Computed values

vdW-DF-cx run on Rb2PtSe2 [Immm] finished: net moment = 0.0 μB per atom